First-principles data

Calculations on Ca2Cu3Ga (space group Cm) with PBEsol yield an electronic DOS in a window of about ±0.2 eV centered on the Fermi energy of 0.558 states/eV per atom, a Hill shear modulus of 24.45 GPa, an aggregate Young's modulus Y (VRH) of 65.15 GPa, a ħω_p (directional average) of 3.934 eV, a (ρλ)_avg over directions of 14.59 10⁻¹⁶ Ω m² and a VRH Poisson's ratio of 0.333.

Calculations on Sn2S2SeTe (space group P1) with rVV10 yield a mean atomic volume of 26.9 Å3/atom.

Calculations on SrCa2As2 (space group P-3m1, no. 164) (+2.4% equibiaxial strain in (0001), other strain components zero) with PBEsol yield a static εr of 15.9.

Calculations on Mg2ZnP2 (space group P3m1, no. 156) (fixed Mg2ZnAs2 cell) with HSE06 yield a theoretical minimum direct band gap of 1.772 eV.

Calculations on AlNbO4 (space group Cmmm, no. 65) with RPA@r2SCAN yield a formation energy per atom of -2.98 eV/atom.

Calculations on Cd2Pb2STe3 (space group P3m1, no. 156) with r2SCAN yield a theoretical minimum direct band gap of 1.665 eV.

With PBEsol, we obtain for Cs2Mg2Si2O7 (space group P-31m, no. 162) a theoretical minimum direct band gap of 4.364 eV.

With r2SCAN+rVV10, we obtain for MoNiGa (space group Imma, no. 74) a formation energy per atom of -0.26 eV/atom.

Calculations on VMoN (space group P4/nmm, no. 129) (fixed TaMoN cell) with optB88-vdW yield an electronic DOS in a window of about ±0.2 eV centered on the Fermi energy of 0.795 states/eV per atom.

With r2SCAN, we obtain for Sr2MnO3 (space group Immm, no. 71) (+0.5% uniaxial deformation along [010]) a magnetization M of 0.59 μB per atom.

With PBEsol, we obtain for Hf2ZrInC (space group P4/mmm, no. 123) a second-order elastic constant C33 of 278.1 GPa, a second-order elastic constant C44 of 66.07 GPa, a ħω_p (directional average) of 3.329 eV, an in-plane Drude plasma frequency of 3.234 eV, an unscreened plasma frequency along c of 3.510 eV and a (ρλ)_avg over directions of 18.15 10⁻¹⁶ Ω m².

With HSE06, we obtain for La2RhPd (space group Amm2, no. 38) a theoretical band-gap energy of 0.00 eV.

With PBEsol, we obtain for AgCuSb2 (space group Amm2, no. 38) (remark: without LO-TO splitting) a highest phonon wavenumber at q = 0 (without LO–TO splitting) of 198 1/cm.

Calculations on TaNbP2 (space group Pmm2) (-1.5% biaxial strain in the (010) plane) with HSE12s yield a theoretical band-gap energy of 0.00 eV.

With r2SCAN, we obtain for Ti4Ru3Cu (space group Pmmm, no. 47) a calculated density of 8.062 g cm⁻³, an average nearest-neighbour interatomic distance of 2.648 angstrom, a cell length a of 3.073 angstrom, a unit-cell parameter b of 4.320 angstrom, a unit-cell edge length c of 8.661 angstrom and an average of the 8 shortest interatomic distances from the Ru site of 2.653 angstrom.

With PBEsol, we obtain for In3AlSb3As (space group Pmm2) a formation energy per atom of -0.11 eV/atom.

Calculations on Ta2WIr (space group Fm-3m, no. 225) with LDA+SOC (remark: doubtful) yield an electronic DOS in a window of about ±0.2 eV centered on the Fermi energy of 0.666 states/eV per atom and a mean magnitude of the group velocity on the Fermi surface of 4.168 10⁵ m/s.

Calculations on WVSiGe (space group Pmm2, no. 25) with HSE06 yield a theoretical band-gap energy of 0.00 eV.

Calculations on CaCd2GeSi (space group I4mm) with LDA yield a formation energy per atom of -0.28 eV/atom.

With PBEsol, we obtain for half-Heusler VRuSb (space group F-43m) a Hill shear modulus of 50.48 GPa, an aggregate Young's modulus Y (VRH) of 138.4 GPa, a second-order elastic constant C11 of 254.8 GPa, a second-order elastic constant C12 of 141.8 GPa and a second-order elastic constant C44 of 46.82 GPa.

With r2SCAN, we obtain for NaHS (space group I4/m, no. 87) (biaxial ε∥ = -2.4%, (001) plane) a static εr of 8.9.

Calculations on Al5N2As3 (space group I-4m2, no. 119) with r2SCAN-L yield a reciprocal of the direction-averaged inverse hole effective mass of 0.449 m_e.

With PBEsol, we obtain for Hf2IrNi3 (space group R-3m, no. 166) a lowest zone-centre optic mode frequency (negative when imaginary) of 41.75 1/cm, a phonon-induced electrical resistivity parallel to the basal plane at room temperature of 60.55 micro-ohm cm, a phonon contribution to the c-axis resistivity at room temperature of 61.52 micro-ohm cm, a λep of 0.638 and an electronic mean free path at room temperature of 2.194 nm.

Calculations on TaNb2Sn3Se6 (space group P-62m) with PBEsol yield a mean atomic volume of 22.9 Å3/atom.